Calculated properties

Within r2SCAN+rVV10 on rev-vdW-DF2 geometries, an ordered monolayer of C6H6O (R-OH → RO* + ½ H2, R = phenyl) on bare Cu(100) (3.94 molecules per nm², 2 per cell) (remark: not checked against measurements) is found to have a per-molecule reaction energy ΔE_r (from the uncoated surface and gaseous reactant, ΔE_r < 0 favorable) of -1.09 eV and a work function of the bare surface of 4.66 eV.

Within r²SCAN, an O atom (bonded to 1 In, 1 Ga and 2 Zn; 3.39 Å from the defect) at an O vacancy (charge 0; the missing O was bonded to 4 Zn; nearest metals Zn at 1.6 Å, Zn at 1.6 Å, Zn at 1.7 Å, Zn at 2.1 Å and Ga at 3.5 Å) in amorphous In-Ga-Zn oxide (In:Ga:Zn = 5:1:6) (remark: not checked against measurements; a learned potential made the glass; with the core hole its sign may differ) is found to have an O 1s binding energy shift in the initial-state approximation, relative to the O mean in the pristine film of -0.27 eV and an initial-state ΔBE(O 1s) vs. the same atom without the defect of -0.13 eV.

Within ωB97M-V/SMD//B3LYP-D4, the wet-etch step in which aqueous HF₂⁻ breaks the Ga-O bond of the Ga₂O₃ cluster model GaCl₂(H₂O)-OGa(OH)₂(H₂O) (3 further explicit waters, etchant at 1 mol/L, a path on which the metal first binds the new group) (remark: this method missed its lab check; includes the metal's uptake of water; the metal may hold too few waters; forms with a further bridge, which can be much lower, were left out) is found to have a free energy of the pre-reaction complex with respect to the isolated reactants at 25 °C of -2.2 kJ mol⁻¹, an activation free energy from the separated reactants to the first transition state (Ga–F bond formation) at 25 °C of 8.5 kJ mol⁻¹, a relative free energy ΔG of IM1 at 25 °C (bond still intact, new ligand other than water at the metal centre, separated reactants taken as zero) of -26.8 kJ mol⁻¹, a ΔG‡ of TS2 (Ga–F bond making with H transfer, 25 °C) measured from the separated reactants of -5.1 kJ mol⁻¹, a Gibbs free energy of the second intermediate (bond intact, new non-water ligand on the metal) relative to the separated reactants at 25 °C of -36.4 kJ mol⁻¹ and a Gibbs free energy change from the isolated reactants to transition state 3 (gallium–oxygen bond scission) at 25 °C of -6.9 kJ mol⁻¹.

Within HSE06, the Li–S complex (Li_Ga–S_N) in hexagonal GaN (charge +1, spin 1, about Cs symmetry, nucleus: Ga with 3 N at 1.91 to 1.93 Å and 1 S at 2.29 Å, 4.87 Å from the atom with the most spin) (remark: the isotropic part lacks core polarization) is found to have a smallest-magnitude principal value of the ⁶⁹Ga hyperfine tensor of -2.16 MHz, a middle principal value of A(⁶⁹Ga) by magnitude of -5.56 MHz and a gallium-69 hyperfine parameter along the principal axis of strongest coupling of -5.65 MHz.